Mn substituting for Si at the coincidence interface of tetragonal MoSi2(110) with N-terminated TiN(111), one solute atom per 0.71 nm², matched at 4:9 surface cells, rotated by 0.1°, TiN strained by 0.9% and 0.6%
functional: r2SCAN meta-GGA
remark: not checked against measurements; an idealized interface, with no sites tried inside the TiN; the host has moments that may be an artifact; the fracture surfaces are metastable
energy of segregation to the TiN free surface created by fracture, from a substitutional site in bulk MoSi2 (negative if exothermic): -2.08 eV